DFT results

Q: What does DFT-PBEsol give for rhombohedral B2NP in #160 (remark: without LO-TO splitting)?
A: The highest zone-center phonon frequency is 1071 cm-1.

Task: estimate the DFT-PBEsol result for tetragonal SnIn2Ti5 in #139 (remark: without LO-TO splitting).
Answer: highest zone-center phonon frequency 248 cm-1